Calculated properties

r2SCAN ΔSCF on r2SCAN+rVV10 geometries gives a surface Hf atom (bonded to 5 O, and to F of the adsorbate; 1.0 Å below the adsorbate-free surface's top heavy atom) beside the adsorbed product of the step MoF6 → MoF5* + F* on clean (-111)-oriented monoclinic HfO2 surface (coverage 0.76 per nm²) (remark: its lab check passed, but had no case like this; the product may have lower forms; less sure for a transition metal in a compound) a hafnium 4f7/2 core-electron binding energy shift (ΔCEBE) from the same level in the substrate of 0.55 eV, an initial-state contribution to the Hf 4f7/2 core-level shift relative to the substrate peak of 0.37 eV and a Hf 4f7/2 XPS shift due to final-state effects, measured from the substrate's own peak of 0.18 eV.
PBEsol ΔSCF on r2SCAN+rVV10 geometries predicts that a Hf atom (in Cl2H3HfN2; bonded to 2 N and 2 Cl, and to 2 O of the surface) of the adsorbed product of the step O-HfCl3* + N2H4 → O-HfCl2(NHNH2)* + HCl (earlier: HfCl4 binds at O-H and loses Cl as HCl) on OH-terminated α-cristobalite SiO2(101) bearing 4.9 single Si–OH groups per square nanometer (coverage 0.61 per nm²) (remark: not checked against measurements; the product may have lower forms; less sure for a transition metal in a compound) has a ΔBE(Hf 4f7/2) vs. gas-phase HfCl4 (reference Hf bonded to 4 Cl) of -1.66 eV.
PBEsol ΔSCF on r2SCAN+rVV10 geometries gives a Hf atom (in C11H13Hf; bonded to 11 C, and to O of the surface) of reacted HfCp2Me2 (split into C11H13Hf (on O) and CH3 (on Ru)) on Ru(0001) surface with a 1/4 ML p(2×2) oxygen adlayer in hcp hollow sites (coverage 0.99 per nm²) (remark: not checked against measurements; other products may be lower; less sure for a transition metal in a compound) a core-level Hf 4f7/2 binding-energy shift (relative to Hf bonded to 12 C in gaseous HfCp2Me2, after adding the adsorbate-free surface's work function) of -0.09 eV.
PBEsol ΔSCF on r2SCAN+rVV10 geometries predicts that a Hf atom (bonded to 4 Cl, and to 2 N of the surface) of intact adsorbed HfCl4 on β-Si3N4 (10-10) facet functionalized with NH2 at 4.5/nm² and NH at 4.5/nm² (coverage 0.76 per nm²) (remark: not checked against measurements; less sure for a transition metal in a compound) has a ΔBE(Hf 4f7/2) vs. gas-phase HfCl4 (reference Hf bonded to 4 Cl) of -3.20 eV.